First-principles data

| formula | symmetry | case | functional | result |
|---|---|---|---|---|
| Sc2CuSe | Cmcm | - | HISS | DOS within ~0.2 eV of E$_{F}$ 0.386 states/eV per atom |
| Hf4IrAu | P4/mmm | (110) surface, 6.8 Å film | MS1 | computed band gap 0.00 eV |